With PBE, we obtain for SnLa$_2$ in P6$_3$/mmc, #194 an enthalpy of formation of -0.60 eV atom⁻¹.

Calculations on MgCaC$_2$N$_4$ in C2/m, #12 with PET-OMAD-S (machine-learned potential) yield an enthalpy of formation of -0.81 eV atom⁻¹.

Calculations on BiSbSTe2 in R3m with PET-MAD-S 1.6+D3(BJ) (machine-learned potential) yield an enthalpy of formation of -0.27 eV atom⁻¹.

With optB86b-vdW, we obtain for MoW$_3$Te$_7$Se in Pm, #6 (remark: doubtful: it includes the strain energy of another functional's geometry) an enthalpy of formation of -0.14 eV atom⁻¹.

Calculations on Ni$_4$GeSi$_3$ in Pmm2, #25 with PET-OMat-S (machine-learned potential) yield an enthalpy of formation of -0.38 eV atom⁻¹.

With PBE+D3(BJ), we obtain for Bi$_3$Te$_2$Se in P3m1, #156 an enthalpy of formation of -0.24 eV atom⁻¹.

Calculations on Ag$_3$Pd in P$\bar{6}$m2, #187 with PBEsol yield an enthalpy of formation of -0.02 eV atom⁻¹.

With r2SCAN, we obtain for PtPdAs$_4$ in P2$_1$/c, #14 an enthalpy of formation of -0.48 eV atom⁻¹.

Calculations on a 2D slab of MoAsF in R3m, #160 (1 monolayer) with r2SCAN (remark: doubtful: it includes the strain energy of another functional's geometry) yield an enthalpy of formation of -0.98 eV atom⁻¹.

With PBEsol, we obtain for Mo$_2$WZrSe$_2$Te$_6$ in Pm, #6 (remark: doubtful: it includes the strain energy of another functional's geometry) an enthalpy of formation of -0.41 eV atom⁻¹.

With rev-vdW-DF2, we obtain for a 2D slab of Ge$_2$SSe in Pmc2$_1$, #26 (1 monolayer) an enthalpy of formation of -0.19 eV atom⁻¹.

With PBE, we obtain for BiLiO$_3$ in R$\bar{3}$c, #167 an enthalpy of formation of -1.18 eV atom⁻¹.

With PBEsol, we obtain for CdZn$_3$MgO$_5$ in Cm, #8 an enthalpy of formation of -1.62 eV atom⁻¹.

Calculations on Ti$_2$LaNaO$_6$ in Cmmm, #65 with MACE-MPA-0 (machine-learned potential) yield an enthalpy of formation of -3.18 eV atom⁻¹.

With PBE+D3, we obtain for a sheet of BiSbTe3 in C2/m (1 layer) (remark: doubtful: it includes the strain energy of another functional's geometry) an enthalpy of formation of -0.11 eV atom⁻¹.

Calculations on CrB-type ZrSi with PBEsol yield an enthalpy of formation of -1.03 eV atom⁻¹. In experiments on ZrSi (phase not stated), the formation enthalpy is -154.9 kJ/mol.

Calculations on Ti$_3$HfO$_8$ in I$\bar{4}$2m, #121 with r2SCAN (remark: doubtful: it includes the strain energy of another functional's geometry) yield an enthalpy of formation of -3.41 eV atom⁻¹.

Calculations on ilmenite NaBiO3 in R-3 with AM05 (remark: doubtful: it includes the strain energy of another functional's geometry) yield an enthalpy of formation of -1.14 eV atom⁻¹.

Calculations on NbTiSi$_4$ in F222, #22 with PW91 (remark: doubtful: it includes the strain energy of another functional's geometry) yield an enthalpy of formation of -0.51 eV atom⁻¹.

With rev-vdW-DF2, we obtain for FeBi2Se4 in R-3m an enthalpy of formation of -0.22 eV atom⁻¹.

Calculations on YCI in C2/m, #12 with LDA yield an enthalpy of formation of -1.14 eV atom⁻¹.

Calculations on VCuSSe in Pmm2, #25 with PW91 (remark: doubtful: it includes the strain energy of another functional's geometry) yield an enthalpy of formation of -0.46 eV atom⁻¹.

With PBEsol, we obtain for wurtzite GaP (remark: doubtful: it includes the strain energy of another functional's geometry) an enthalpy of formation of -0.43 eV atom⁻¹. In the lab, GaP (zincblende, F-43m) shows a formation enthalpy of -100.2 kJ/mol, or -0.5193 eV/atom (298 K).

Calculations on BiSb$_3$Te$_6$ in Pm, #6 with LAK (remark: doubtful: it includes the strain energy of another functional's geometry) yield an enthalpy of formation of -0.01 eV atom⁻¹.